Calculations on a (0 0 1)-oriented surface of tetragonal magnesium manganite with RPBE yield a RPBE ΔE_ads(*O) of 1.77 eV.
Calculations on a (0 0 1)-oriented surface of WSi (P4/nmm) with RPBE yield a RPBE ΔE_ads(*O) of -0.11 eV, a RPBE ΔE_ads(*C) of 1.70 eV and a DFT-RPBE ΔΔE_ads(C − O) of 1.81 eV.